Computed values

[r2SCAN+rVV10] EuIF (P4/nmm): electrons per atom (filled shells, Eu 5d) = 0.8, band centre from the valence band top (filled shells, Eu 5d) = -5.72 eV, electrons per atom (filled shells, Eu 4f) = 7.0, band centre from the valence band top (filled shells, Eu 4f) = -0.10 eV, electrons per atom (filled shells, I 5p) = 5.3, band centre from the valence band top (filled shells, I 5p) = -4.17 eV
[r2SCAN] Cu₅Ca (P6/mmm): electrons per atom (filled shells, Cu 3d) = 9.8, band centre from the Fermi level (filled shells, Cu 3d) = -3.14 eV
[r2SCAN] Y5Al4 (C2/m): electrons per atom (filled shells, Y 4d) = 2.0, band centre from the Fermi level (filled shells, Y 4d) = -1.33 eV, electrons per atom (filled shells, Al 3p) = 2.5, band centre from the Fermi level (filled shells, Al 3p) = -1.68 eV
[r2SCAN] Fe₄MgB₄ (P4₂/n): electrons per atom (filled shells, Fe 3d) = 6.8, band centre from the Fermi level (filled shells, Fe 3d) = -2.59 eV, electrons per atom (filled shells, B 2p) = 2.8, band centre from the Fermi level (filled shells, B 2p) = -4.34 eV